Computed values

* Ca4Ti3SnSi4O20 (space group P-1): r2SCAN calculated band gap 3.64 eV
* Al8Cu4Dy (space group #139): r2SCAN bulk modulus 115 GPa
* Ni<sub>2</sub>Mn<sub>3</sub>O<sub>8</sub> (space group R-3m, rhombohedral): r2SCAN+U volume 10.7 Å³ per atom
* GdZnAlGe<sub>2</sub> (space group P3m1, trigonal): r2SCAN+rVV10 surface energy of the lowest termination of the easiest face 1.23 J/m², work function of the lowest termination of the easiest face 4.17 eV